HSE06-D3(BJ)//r2SCAN+rVV10 run on amorphous SiO2 bearing 2.1 trimethylsiloxy groups and 2.1 OH groups per nm², etch step (*O)3Si(OH) + HCl(g) → (*O)3SiCl + H2O(g) (HCl replacing OH), Si center with Si-O distances of 1.60, 1.61, 1.62 and 1.65 Å before reaction, 1.62 Å bond cleaved, 1.45 nm² simulation cell (remark: not checked against measurements; one patch of a glass that a learned potential made; one site of one small amorphous model) finished: adsorption energy before reaction (negative if bound) = -0.30 eV, reaction energy (from the separated reactants to the separated products) = 0.30 eV, reaction energy (from the separated reactants to the adsorbed products, before desorption) = 0.44 eV, desorption energy of the gaseous product = -0.14 eV